DFT results

Task: estimate the r2SCAN+rVV10 result for Cs2SnTe6U2 (C2/m).
Answer: minimum U–Te interatomic distance 3.06 Å, minimum Sn–Te interatomic distance 3.18 Å and minimum Cs–Te interatomic distance 3.81 Å

Task: estimate the r2SCAN result for BeCdP4Sn2 (I-4).
Answer: modulus of rigidity 41.1 GPa, Young's modulus of elasticity 104 GPa, Poisson ratio 0.26, mass density 4.44 g/cm^3, hydrostatic bulk modulus 71.6 GPa and universal elastic anisotropy index 0.49

Task: estimate the r2SCAN+rVV10 result for ClPtTe (P4_2/mmc).
Answer: EFG Vzz (Te) 4.51 ×10²¹ V/m², Te-site field-gradient asymmetry parameter 0.75, EFG Vzz (Cl) -16.2 ×10²¹ V/m², Cl-site field-gradient asymmetry parameter 0.46, Cl quadrupolar coupling constant CQ (absolute value) 32.0 MHz and highest ν_NQR(Cl) 16.6 MHz

Q: What does HSE06 give for F2TeV (P2/c)?
A: The calculated band gap Eg is 0.00 eV.

Q: What does r2SCAN give for Ca4Ga5Zn3 (Pm)?
A: The ΔHf is -0.52 eV per atom.

Task: estimate the r2SCAN result for cubic N3TaTh.
Answer: energy above the hull (EAH) 227 meV/atom, E_coh 7.14 eV per atom, mass density 11.42 g/cm^3 and heat of formation with spin-orbit effects included -1.479 eV per atom

Q: What does r2SCAN give for B2CaLaPd8 (P6/mmm)?
A: The R at λ = 450 nm is 50 %, the R at λ = 550 nm is 51 %, the R at λ = 633 nm is 54 % and the R at λ = 650 nm is 54 %.

Q: What does r2SCAN+U give for MnO12Sn3Sr4 (Im-3m)?
A: The energy above the hull (EAH) is 48 meV/atom, the mass density is 6.20 g/cm^3 and the heat of formation with spin-orbit effects included is -2.514 eV per atom.

Task: estimate the HSE06 result for CN2O2Pr2 (P-3m1) (remark: 4f levels left out).
Answer: calculated smallest valence-to-conduction band separation at the same k-point 4.92 eV

Q: What does r2SCAN+U+rVV10 give for Br9LiMn2Tl3 (P-3m1)?
A: The total DOS at the Fermi energy calculated with SOC is 0.12 per eV per atom.

Q: What does r2SCAN give for MgNi2Si2 (Cmcm)?
A: The atomic volume is 13.9 Å³ per atom.

Q: What does r2SCAN give for CuFe5Ti6 (Immm)?
A: The Cu local moment is -0.07 μ_B.